chalcopyrite CuBS<sub>2</sub>, In-on-Cu substitution (In<sub>Cu</sub>), 1 in 10
functional: LDA
remark: doubtful: it includes the strain energy of another functional's geometry
substitution energy E<sub>sub</sub>: 3.48 eV

Ca2RuIrSn4 (Amm2), Sr substituting for Ca (next to 3 Ir and 10 Sn), 1 in 8
functional: LDA
remark: doubtful: it includes the strain energy of another functional's geometry
substitution energy E<sub>sub</sub>: 0.19 eV

MgSc<sub>2</sub>CSb (P2/m), Si-on-C substitution (Si<sub>C</sub>), 1 in 6
functional: r²SCAN
substitution energy E<sub>sub</sub>: 2.29 eV

LiH<sub>2</sub>SeI (Pmma), Sb-on-Se substitution (Sb<sub>Se</sub>), 1 in 8
functional: GGA-PBEsol
substitution energy E<sub>sub</sub>: 2.06 eV

indium gallium aluminum phosphide (In<sub>3</sub>GaAl<sub>3</sub>P<sub>7</sub>) (R3m), Mg-on-In substitution (Mg<sub>In</sub>) (site 1 of 3), 1 in 9
functional: SOGGA
substitution energy E<sub>sub</sub>: 0.19 eV

Mg<sub>2</sub>SiTe<sub>4</sub> (I-42m), Bi-on-Si substitution (Bi<sub>Si</sub>), 1 in 8
functional: rev-vdW-DF2
remark: doubtful: it includes the strain energy of another functional's geometry
substitution energy E<sub>sub</sub>: 0.77 eV

KIO3 (R3c), Rb substituting for K, 1 in 6
functional: BEEF-vdW
remark: doubtful: it includes the strain energy of another functional's geometry
substitution energy E<sub>sub</sub>: -0.03 eV

CsLi2Br3 (P-4m2), I substituting for Br (4-fold site), 1 in 24
functional: r2SCAN+rVV10
substitution energy E<sub>sub</sub>: 0.67 eV

intermetallic CoPt<sub>2</sub>Ni<sub>2</sub> (I4mm), Ag-on-Pt substitution (Ag<sub>Pt</sub>) (next to 4 Co, 4 Ni and 4 Pt), 1 in 10
functional: MACE-MPA-0 (machine-learned potential)
substitution energy E<sub>sub</sub>: 0.97 eV

intermetallic LaPtCu<sub>4</sub> (P-6m2), Co-on-Pt substitution (Co<sub>Pt</sub>), 1 in 6
functional: r2SCAN+rVV10
substitution energy E<sub>sub</sub>: 2.04 eV

ordered PtS<sub>0.5</sub>Se<sub>0.5</sub> (P-4m2), Cl-on-S substitution (Cl<sub>S</sub>), 1 in 8
functional: vdW-DF2
remark: doubtful: it includes the strain energy of another functional's geometry
substitution energy E<sub>sub</sub>: 0.75 eV

calcium scandium bismuth oxide (Ca<sub>2</sub>ScBiO<sub>6</sub>) (P2<sub>1</sub>/c), Sb-on-Bi substitution (Sb<sub>Bi</sub>), 1 in 4
functional: optB86b-vdW
remark: doubtful: it includes the strain energy of another functional's geometry
substitution energy E<sub>sub</sub>: -2.50 eV